Computed values

formula; system; functional; remark; chemical shift of the carbon 1s binding energy relative to carbon bound to 3 H and Al in dimethylaluminium isopropoxide vapour [eV]; initial-state part of the C 1s shift (relative to C bonded to 3 H and Al in gaseous AlMe2(OiPr)) [eV]; final-state effect on the C 1s BE shift relative to C bonded to 3 H and Al in gaseous AlMe2(OiPr) [eV]
bare α-quartz SiO₂(0001) surface closed by Si–O–Si bridges; "C atom (bonded to 3 H and Al; one of 2 alike) of intact adsorbed AlMe2(OiPr), θ = 0.70 nm⁻²"; r2SCAN ΔSCF on r2SCAN+rVV10 geometries; not checked against measurements; -0.56; 0.17; -0.73